NbZr2Si2 (P4/mbm, #127) by DFT (PBEsol) → ΔEf -0.9 eV per atom
(100)-oriented SnLaO surface (P4/nmm, #129), 10.1 Å thick film by r2SCAN meta-GGA → ⟨dNN⟩ 2.533 angstrom, separation of the film's two opposite outermost atomic planes 8.205 angstrom, shortest interatomic contact 2.262 angstrom
(110)-oriented AlFeMnNb surface (F-43m, #216), 4.2 Å thick film by DFT (PBEsol) → work function Φ 4.4 eV
(010)-oriented YCaO2Cl surface (C2/m, #12), 3.9 Å thick film by HSE06 hybrid DFT → electron affinity χ 1.6 eV
Pt2TaSe2S3Te (Cm, #8) by r2SCAN+D3(BJ) → mass density 8.254 g/cc, ⟨dNN⟩ 2.439 angstrom, cell parameter a 13.18 angstrom, b 3.563 angstrom, c 8.445 angstrom, ∠(a, c) of the conventional cell 104.8 deg
NbRhCoGa (I-4m2) by AM05 → DOS within ~0.4 eV of EF 0.624 states/eV per atom
ordered CaY2Hf0.5Ti0.5P4 (C2/m, #12) by GAM → average volume per atom 21 A^3/atom
(001)-oriented Sn2Ag4Ba3 surface (C2/m, #12), 9.3 Å thick film by PET-OMat-S (machine-learned potential) → surface energy per unit area 0.4 J/m²